* FeHfCl6 (C2/c): HSE maximum absolute local magnetic moment on Fe (atomic-sphere integration) 3.62 μ_B
* rhombohedral Fe<sub>2</sub>P<sub>3</sub>O<sub>12</sub> (R-3c): HSE maximum absolute local magnetic moment on Fe (atomic-sphere integration) 4.09 μ_B, maximum absolute local magnetic moment on O (atomic-sphere integration) 0.29 μ_B
* NaLiFe2Si4O12 (C2): HSE maximum absolute local magnetic moment on Fe (atomic-sphere integration) 4.04 μ_B, maximum absolute local magnetic moment on O (atomic-sphere integration) 0.13 μ_B
* monoclinic Ti<sub>2</sub>MnF<sub>9</sub> (C2/m): HSE maximum absolute local magnetic moment on Mn (atomic-sphere integration) 4.25 μ_B, maximum absolute local magnetic moment on Ti (atomic-sphere integration) 0.38 μ_B